formula & case & theory & remark & defect-induced Si 2p core-level binding energy shift (initial-state approximation, single atom at 3.2 Å from the defect centre, lower-valued of 2 groups there) [eV] & defect-induced ΔE$_{B}$(Si 2p) (initial state, one atom 3.2 Å from the defect center, higher of 2 distinct values there) [eV] & initial-state contribution to the defect-induced Si 2p binding-energy shift of an atom 3.4 Å from the defect's center [eV] & initial-state contribution to the defect-induced Si 2p binding-energy shift of an atom 3.6 Å from the defect's center [eV] & initial-state contribution to the defect-induced O 1s binding-energy shift of an atom 3.6 Å from the defect's center [eV] & defect-induced Si 2p core-level binding energy shift (initial-state approximation, mean of 2 atoms at 3.8 Å from the defect centre) [eV] \\
\hline
SiO2 on Si(001) (model 2) & interstitial H (charge +1; 0.3 Å into the Si from the interface; nearest its centre are H at 0.0 Å, Si at 1.7 Å and Si at 1.7 Å) in a stack & PBEsol on HSE06 geometries & atoms' shifts narrowly missed their lab check; one small model of the interface & 0.28 & 0.51 & 0.50 & 0.45 & 0.55 & 0.39 \\